Calculated properties

## KRbLaYTe4 (No. 10)
DFT (LDA) results
formation energy per atom: -1.43 eV per atom

## α-HgS
SCAN+rVV10 results
formation energy per atom: -0.23 eV per atom
measured: formation enthalpy = -58.2 kJ/mol, or -0.302 eV/atom (α (cinnabar), 298 K)

## GaB2N2Sb (No. 156)
BEEF-vdW results
formation energy per atom: 0.20 eV per atom

## MgCd3O4 (P-43m)
PBEsol+D3(BJ) results
remark: doubtful: it includes the strain energy of another functional's geometry
formation energy per atom: -1.47 eV per atom

## Ir3Ge (No. 140)
hybrid DFT (HSE06) results
formation energy per atom: -0.22 eV per atom

## Hf2GaC (P63/mmc)
SevenNet-0 (machine-learned potential) results
formation energy per atom: -0.79 eV per atom

## LiInS2 (No. 160)
DFT (PBEsol) results
formation energy per atom: -0.87 eV per atom

## In4GeBi2S (No. 121)
DFT (PBEsol) results
formation energy per atom: -0.03 eV per atom

## Pd2Ni4AgAuSn4 (No. 71)
hybrid DFT (HSE06) results
formation energy per atom: -0.20 eV per atom

## CaPd2AgZn2 (No. 164)
hybrid DFT (HSE06) results
formation energy per atom: -0.52 eV per atom

## CsClF6 (No. 148)
PBEsol+D3(BJ) results
formation energy per atom: -1.35 eV per atom

## Li4TiSnO6 (No. 12)
r²SCAN+D3(BJ)-ATM results
formation energy per atom: -2.47 eV per atom

## ScMo2B6 (No. 191)
hybrid DFT (HSE06) results
remark: doubtful: it includes the strain energy of another functional's geometry
formation energy per atom: -0.59 eV per atom

## Pb2CdS3 (No. 164)
DFT (r2SCAN) results
formation energy per atom: -0.69 eV per atom

## TlHSnF6 (No. 1)
DFT (LDA) results
remark: doubtful: it includes the strain energy of another functional's geometry
formation energy per atom: -2.29 eV per atom

## ordered Sr0.8Ca0.2S (No. 139)
DFT (r2SCAN) results
formation energy per atom: -2.47 eV per atom